Simulation summary

Task: estimate the HSE06 result for a neutral magnesium vacancy (site 1 of 2) in HfMg3N6Ti2 (C2/m) (48-atom supercell, referenced to the pure elements) (remark: doubtful: it includes the strain energy of another functional's geometry).
Answer: E_f 6.5 eV

Q: What does MACE-MPA-0 (machine-learned potential) give for CoRh(0 0 1) surface (C2/m) (4.3 Å thick film)?
A: The surface energy σ is 2.2 J/m2.

Task: estimate the mBEEF result for niobium on the silicon site in tetragonal S2Si (sublattice concentration 1/8) (remark: doubtful).
Answer: calculated widest gap in the density of states around E_F 1.379 eV

Task: estimate the r2SCAN result for a neutral Sn vacancy in Si4Ge3Sn (Cmm2) (32-atom cell, from the pure elements).
Answer: E_f 3.0 eV

Task: estimate the MACE-MPA-0 (machine-learned potential) result for Cd2Hg4Se3Te9Zn6 (Fmm2).
Answer: isotropic shear modulus μ (Hill approximation) 16.34 GPa, Young's modulus (Voigt–Reuss–Hill average) 43.29 GPa, maximum zone-centre vibrational frequency of the computational cell 182.4 1/cm, ΔE_mix vs. Pmm2 CdHg2Zn3Se6 and Pmm2 CdHg2Zn3Te6 7.185 meV per atom, isotropic Poisson ratio (VRH) 0.325 and longitudinal sound speed in the polycrystalline material 3.200 km s⁻¹

Q: What does PBEsol give for P substituting for N (next to 3 Al and 3 Sc) in Sc2In2Al3N7 (R-3m) (4.76% P)?
A: The calculated widest gap in the density of states around E_F is 0.906 eV and the calculated gap between the highest occupied and lowest unoccupied levels is 0.906 eV.

Q: What does r2SCAN give for O7SeSiSn3 (C2)?
A: The average volume per atom is 14 Å³ per atom.

Task: estimate the WC result for ScTe (P63/mmc).
Answer: density of states within about 0.4 eV of the Fermi energy 0.691 states/eV per atom

Q: What does LDA give for the (11-20) surface of PbSnO3 (R-3) (8.2 Å film)?
A: The E_vac − E_VBM is 6.4 eV.

Task: estimate the optPBE-vdW result for CrNiP (Pnma) (remark: not the ground state).
Answer: density of states within about 0.4 eV of the Fermi energy 0.922 states/eV per atom, spin polarization ratio near the Fermi energy 12.77 % and largest on-site spin moment 1.244 μB

Q: What does PBEsol give for NbW2(1 0 0) surface (Cmmm) (8.0 Å thick film)?
A: The density of states within about 0.2 eV of the Fermi energy is 0.939 states/eV per atom.

Q: What does r²SCAN+rVV10 give for BaPRu(1 0 0) surface (P4/nmm) (8.1 Å thick film)?
A: The density of states within about 0.2 eV of the Fermi energy is 0.723 states/eV per atom.